tetragonal TlMgRbF$_{4}$ (space group I4mm), -1.2% isotropic strain within the (001) plane by r2SCAN+D4 => static permittivity 12.2
cubic PdNa$_{2}$H$_{6}$ (space group Fm$\bar{3}$m), uniaxial strain ∥ [001]: +2% by r2SCAN meta-GGA => static permittivity 7.2